Computed values

Crystal & Space group & Case & Theory & Remark & Result \\
\hline
Co$_{2}$Cu$_{3}$Al$_{4}$ & Pmmm, no. 47 & - & PBEsol & - & magnetization M 0.29 μB/atom \\
Li$_{5}$RuO$_{4}$ & C2/m, no. 12 & - & TPSS & doubtful: it includes the strain energy of another functional's geometry & ΔE$_{f}$ -1.65 eV/atom \\
CuSnZn$_{2}$O$_{4}$ & Imm2, no. 44 & at a pressure of 2 GPa & rev-vdW-DF2 & - & a-axis length 5.530 Å; unit-cell parameter b 5.531 Å; cell length c 7.548 Å; D$_{calc}$ 5.423 g/cc; ⟨d$_{NN}$⟩ 2.007 Å; shortest bond length from O to its first coordination sphere 1.963 Å \\
Cu2ZnO4 & Fd-3m & - & SevenNet-l3i5 (machine-learned potential) & - & ΔE$_{f}$ -0.67 eV/atom \\
Hg$_{2}$Mg$_{2}$S$_{3}$Te & P4mm, no. 99 & in the Hg$_{2}$Cd$_{2}$S$_{3}$Te lattice & HSE06 & - & electronic density of states near the Fermi level (within about 0.2 eV) 0.111 states/eV per atom \\
LaCoNiGa$_{5}$ & C2/m, no. 12 & - & HSE06 & - & electronic density of states near the Fermi level (within about 0.4 eV) 0.293 states/eV per atom \\
BaLaNS & Pca21 & - & HSE06 & - & ΔE$_{f}$ -1.77 eV/atom \\
Ba2InO3Br & P4/nmm & - & PBEsol & - & electron effective mass m* 0.33 m_e \\
ZnInGaSe3Te & P1 & P1 order with 50% unlike pairs & r2SCANh & doubtful: it includes the strain energy of another functional's geometry & ΔE relative to the P1 ordered structure (100% unlike pairs) 11.65 meV per atom \\
Li$_{2}$MnZrSe$_{4}$ & P2/m, no. 10 & FM ordering & HSE06 & - & magnetization M 0.62 μB/atom \\
Rb$_{2}$LiAlH$_{6}$ & Fm-3m, no. 225 & - & RPA@r2SCAN & doubtful: it includes the strain energy of another functional's geometry & ΔE$_{f}$ -0.35 eV/atom \\
ZnAl2GeO6 & P-3m1 & - & rev-vdW-DF2 & - & mean atomic volume 10.8 A^3/atom \\